DFT results

DFT (PBEsol) run on (10-10)-oriented MgYNi2Ga2 surface (No. 164), 10.8 Å slab finished: work function = 4.47 eV
hybrid DFT (HSE06) run on (100)-oriented La4SnSe3 surface (No. 139), 15.4 Å slab (remark: doubtful: it includes the strain energy of another functional's geometry) finished: surface energy = 0.52 J/m²
PBEsol+SOC run on DyTiGe, (001)-oriented film, ~8 Å thick finished: density of states within about 0.2 eV of the Fermi level = 2.454 states/eV per atom, largest spin moment on one atom = 4.505 μB, largest orbital moment on one atom, in size = 2.951 μB
DFT (r2SCAN) run on TiPtSTe3 (No. 156), N substituting for S, on 1 of 4 sublattice sites finished: density of states within about 0.4 eV of the Fermi level = 0.312 states/eV per atom, net spin moment of the cell = 0.000 μB, largest spin moment on one atom = 0.000 μB
DFT (r2SCAN) run on Cd2HgSeTe2 (Cm) finished: lattice constant a = 15.06 Å, lattice constant b = 4.556 Å, lattice constant c = 6.398 Å
r2SCAN+rVV10 run on CdAs2 (cadmium diarsenide) (No. 33), neutral Cd vacancy defect, Cd-rich case, periodic cell with 24 atoms finished: defect formation energy = 2.42 eV
MACE-MPA-0 (machine-learned potential) run on RhNiSi2 (P4mm), Cu substituting for Ni, 1 in 8 finished: substitution energy = 0.88 eV
AM05 run on Sc2Ir3Rh3B4 (P2/m), Au substituting for Rh (site 1 of 3), 1 in 6 finished: density of states within about 0.4 eV of the Fermi level = 0.405 states/eV per atom
MEAM (force field) run on (110)-oriented Co2Pt surface (No. 139), 5.6 Å slab finished: surface energy = 2.30 J/m²
HISS run on (100)-oriented YNi2Zn4 surface (No. 139), 9.5 Å slab finished: density of states within about 0.2 eV of the Fermi level = 0.346 states/eV per atom
DFT (PBEsol) run on Pt2NiCuAl6 (No. 156) finished: density of states within about 0.4 eV of the Fermi level = 0.206 states/eV per atom
MS1 run on IrCo2Cu2Al5 (C2/m), (010) surface, 8.0 Å film finished: density of states within about 0.2 eV of the Fermi level = 0.537 states/eV per atom
DFT (LDA) run on MgB2C2 (No. 58), neutral B vacancy defect, calculated in a cell of 60 atoms (remark: doubtful) finished: calculated widest gap near the Fermi level = 0.578 eV
mBEEF run on YbGd2In3 (No. 164) (remark: doubtful: it includes the strain energy of another functional's geometry) finished: energy of mixing from YbIn and GdIn in the Pm-3m structure = 5.306 meV/atom
PET-MAD-S 1.6 (machine-learned potential) run on InAl2NAs2 (Cm) finished: energy of formation = -0.52 eV per atom
hybrid DFT (HSE06) run on Ti3Ni2 (No. 123) finished: calculated band gap = 0.00 eV
SCAN+rVV10 run on (110)-oriented Cu4Zn5 surface (No. 139), 11.2 Å slab (remark: doubtful) finished: density of states within about 0.2 eV of the Fermi level = 0.239 states/eV per atom
r2SCAN+rVV10 run on Pb7S4Se3 (No. 8), Sb substituting for Pb (site 7 of 7), on 1 of 21 sublattice sites (remark: doubtful: it includes the strain energy of another functional's geometry) finished: substitution energy = 1.74 eV
HSE06+D3 run on ZrPtSSe3 (No. 6), two-dimensional structure, 2-layer finished: cleavage energy = 0.31 J/m²
hybrid DFT (HSE06) run on Al7P2As5 (No. 119), neutral Al antisite on the As site (site 2 of 3), calculated in a cell of 70 atoms finished: calculated widest gap near the Fermi level = 0.878 eV, calculated gap between filled and empty levels = 0.878 eV, net spin moment of the cell = 2 μB, largest spin moment on one atom = 0.365 μB
HSE12 run on (100)-oriented Y2Au2Bi surface (No. 127), 7.9 Å slab finished: calculated band gap = 0.00 eV
r2SCAN+SOC run on (100)-oriented MgPt5Pd2 surface (No. 139), 9.7 Å slab finished: work function = 5.12 eV
hybrid DFT (HSE06) run on Ga6AlSb7 (No. 1), neutral Ga vacancy defect (site 4 of 6), calculated in a cell of 28 atoms finished: calculated widest gap near the Fermi level = 0.620 eV, calculated gap between filled and empty levels = 0.000 eV
r2SCAN+rVV10 run on Ta2VSi2 (P4/mbm), (100) surface, 12.9 Å film (remark: doubtful: it includes the strain energy of another functional's geometry) finished: surface energy = 3.02 J/m²